| formula | space group | case | method | remark | result |
|---|---|---|---|---|---|
| RbCl3 | P-1 | Se substituting for Cl (site 2 of 3), 1 in 18 | HSE06 | - | computed widest gap near the Fermi level 1.753 eV; computed gap between filled and empty levels 1.753 eV; net spin moment of the cell 1 μB; largest spin moment on one atom 0.485 μB |
| Sr2Cu2ZnO2S2 | I4/mmm | (100) surface, 4.0 Å film | HSE06 | - | electron affinity 1.62 eV |
| Co5 W1(10-10) | P-62m | 15.1 Å film | GAM | doubtful | work function 4.27 eV |
| Cd1 Pb2 S1 Se2(110) | I4mm | 11.9 Å film | r²SCAN | - | electron affinity 3.78 eV |
| Ag3 Sb1 Se3 | R-3 | V_Sb⁰ defect, 28-atom cell | mBEEF | - | computed widest gap near the Fermi level 0.599 eV; computed gap between filled and empty levels 0.000 eV |
| PdCuZnAl | - | (110) film, about 11 Å thick, with Ga for the outermost Al | BEEF-vdW | - | work function 4.88 eV |
| Pd3 Ti2(010) | Cmcm | 4.7 Å film | HSE06 | doubtful: it includes the strain energy of another functional's geometry | surface energy 1.68 J/m² |
| Ag1 Ga1 Se2 | P-4m2 | Zn_Ga defect, 1 in 8 | LDA | doubtful: it includes the strain energy of another functional's geometry | substitution energy 0.45 eV |
| Co2 Fe3 Pt5 | P2/m | - | r²SCAN | - | volume 13.7 Å³ per atom |
| Ta2Ru5Al3 | P-1 | neutral Al-on-Ru antisite (site 2 of 3), 30-atom cell, from the pure elements | PBEsol | - | formation energy 0.86 eV |
| Co2 Lu4 Mg3 | P2/m | - | OFR2 | - | density of states within about 0.4 eV of the Fermi level 0.843 states/eV per atom |
| B3 Ru2 | P63/mmc | Ta_Ru defect, 1 in 16 | PBEsol | - | substitution energy 0.43 eV |
| SrScAgTe3 | Cmcm | - | PBEsol | doubtful: the gap is so narrow that the bands may be inverted | mean electron effective mass 0.62 electron masses |
| Hf3 N8 Sc5 | R-3m | S_N defect (next to 3 Hf and 3 Sc), 1 in 16 | HSE06 | - | substitution energy 2.66 eV |
| C1 Sc6 Si2 | Fm-3m | - | PET-MAD-S 1.6 (machine-learned potential) | - | bulk modulus 93 GPa |
| FeRhPd | P4/nmm | (110) surface, 3.8 Å film | HSE12 | doubtful | density of states within about 0.2 eV of the Fermi level 0.277 states/eV per atom |